First-principles data

With r2SCAN, we obtain for Mg4O5Zn in C2/m, no. 12 a formation energy from the elements of -2.75 eV per atom.